Calculated properties

Calculations on a (110)-cut slab of Nb3Au2 (about 10 Å thick, with Ta for the outermost Nb) with r2SCAN meta-GGA yield a work function of 4.84 eV.
When WO3 (P21/c) is measured, the band gap is 2.7 eV (n-type). Calculations on Sr_{W} (site 2 of 2) in γ-tungsten(VI) oxide (1 in 8) with GGA-PBEsol (remark: doubtful) yield a calculated widest gap near the Fermi level of 0.693 eV.
Calculations on MnFeAs (110) (F-43m) (3.8 Å film) with GGA-PBEsol (remark: doubtful) yield a density of states within about 0.2 eV of the Fermi level of 0.852 states/eV per atom and a largest spin moment on one atom of 2.665 μB.
Calculations on neutral Vac_{H} in Ba2OsH6 (Fm-3m) (36-atom cell, from the pure elements) with GGA-PBEsol yield a formation energy of 1.80 eV.
Measurements on Ti (P63/mmc) find a mean surface energy of 1.7 J/m². Calculations on the (10-11) surface of alpha-Ti (P63/mmc) (15.4 Å film) with SevenNet-l3i5 (machine-learned potential) yield a surface energy of 1.08 J/m².
With AM05, we obtain for S_{N} (next to 6 Ta) in Ta3MoN2 (P3m1) (1 in 8) a density of states within about 0.4 eV of the Fermi level of 0.560 states/eV per atom.
Calculations on Pd_{In} (3-fold site) in In3Se4 (R-3m) (1 in 12) with rVV10 yield a density of states within about 0.4 eV of the Fermi level of 0.246 states/eV per atom.
Calculations on a two-dimensional (2D) nanosheet of MgBi2Te4 (R-3m) (1 layer) with HSE06+D3 yield an electron effective mass of 0.11 electron masses.
With GGA-PBEsol, we obtain for As substituting for Ge (next to 3 Ge and 1 Sn) in Sn5Ge3Si4 (P3m1) (1 in 9) a calculated gap between filled and empty levels of 0.000 eV.
Calculations on a sheet of BiSb2GaSe6 (Cm) (1 layer) with HSE06 hybrid DFT (remark: doubtful) yield an ionization energy of 5.98 eV.
Calculations on neutral Sb_{Ag} in Pd6AgSb (P4/mmm) (32-atom cell, from the pure elements) with GGA-PBEsol yield a formation energy of -1.80 eV.
With vdW-DF-C09, we obtain for neutral Ga_{Mg} in MgPd2Ga (P4/mmm) (32-atom cell, from the pure elements) (remark: doubtful: it includes the strain energy of another functional's geometry) a formation energy of 0.38 eV.
With GGA-PBEsol, we obtain for HgSn3SbAs (P21/m) a density of states within about 0.4 eV of the Fermi level of 0.466 states/eV per atom.
With PET-OMat-S (machine-learned potential), we obtain for Mo_{Ta} in Ta2Ni9Al (P4/mmm) (1 in 8) a substitution energy of 1.41 eV.
With r2SCAN meta-GGA, we obtain for the (10-10) surface of Hf2Si (P-62m) (6.3 Å film) a mean distance to the nearest neighbour of 2.714 Å, a distance between the film's outermost nuclei of 4.699 Å and a shortest distance between two atoms of 2.653 Å.
Calculations on Sr2Pd2Ag (100) (P4/mbm) (11.1 Å film) with SevenNet-l3i5 (machine-learned potential) yield a surface energy of 0.48 J/m².
Calculations on Nb_{Zr} in HfZrMoZn (P4mm) (1 in 8) with r2SCAN+SOC (remark: doubtful: it includes the strain energy of another functional's geometry) yield a substitution energy of 0.18 eV.
With mBEEF, we obtain for Zr4TiZn (Cmmm) (remark: doubtful: it includes the strain energy of another functional's geometry) a formation energy of -0.04 eV per atom.
With r2SCAN meta-GGA, we obtain for Lu2ZrO5 (001) (Cmcm) (16.1 Å film) a calculated band gap of 3.61 eV.
With GGA-PBEsol, we obtain for neutral Vac_{C} (next to 4 Al and 2 Hf) in HfAlC2 (P4/mmm) (32-atom cell) a density of states within about 0.4 eV of the Fermi level of 0.355 states/eV per atom.
Calculations on In_{Hg} (site 1 of 3) in Cd3Hg3S5Se (P1) (1 in 9) with r2SCAN meta-GGA yield a lattice constant a of 4.223 Å, a lattice constant b of 8.437 Å, a lattice constant c of 9.405 Å, a mean distance from the doped site to its 4 nearest neighbours of 2.500 Å and a change in volume per atom of 0.861 %.
With optB88-vdW, we obtain for a neutral O interstitial in MgZn6O7 (Imm2) (28-atom cell, from the pure elements) (remark: doubtful: it includes the strain energy of another functional's geometry) a formation energy of 1.42 eV.
With GGA-PBEsol, we obtain for PtPdSi4 (11-20) (R-3m) (4.1 Å film) a work function of 4.64 eV.
With SOGGA, we obtain for LaYbSe3 (Cmcm) a shear modulus (Hill average) of 33.05 GPa, a Young's modulus (Hill average) of 85.85 GPa, a Poisson's ratio (Hill average) of 0.299, a longitudinal speed of sound in a polycrystal of 4.017 km/s, a transverse speed of sound in a polycrystal of 2.152 km/s and an elastic Debye temperature of 243.0 K.
Experimentally, undoped MoO3 (α) has a band gap of 3.0 eV (approximate, reported values vary from 2.7 to 3.2 eV). Calculations on neutral Vac_{Mo} (site 1 of 4) in molybdenum(VI) oxide (P1) (32-atom cell) with DFT-LDA yield a calculated widest gap near the Fermi level of 1.060 eV and a calculated gap between filled and empty levels of 1.060 eV.
Calculations on Pb substituting for Hf (13-fold site) in Hf3Te2 (I4/mmm) (1 in 15) with rev-vdW-DF2 yield a density of states within about 0.4 eV of the Fermi level of 0.559 states/eV per atom.
With r2SCAN meta-GGA, we obtain for neutral B_{i} in YRhAu2 (P4/mmm) (32-atom cell) (remark: doubtful) a density of states within about 0.4 eV of the Fermi level of 0.332 states/eV per atom.
Calculations on Rb4RhO5 (I4) with PBEsol+DMFT yield a largest lasting moment of a d shell in the paramagnet of 1.727 μB and a largest instantaneous moment of a d shell of 2.185 μB.
Calculations on neutral Vac_{Al} (12-fold site) in Mo3Co2PtAl2 (Pm) (32-atom cell, from the pure elements) with MACE-MPA-0 (machine-learned potential) yield a formation energy of 2.80 eV.
Calculations on Mg5VO6 (C2/m) with PBEsol+DMFT yield a largest lasting moment of a d shell in the paramagnet of 2.922 μB and a largest instantaneous moment of a d shell of 2.994 μB.
Calculations on Cs2IrFCl5 (100) (I4mm) (7.1 Å film) with r2SCAN meta-GGA yield a largest spin moment on one atom of 0.542 μB.
Calculations on the (100) surface of NiCu2Al (I4/mmm) (7.0 Å film) with DFT-LDA yield a calculated band gap of 0.00 eV.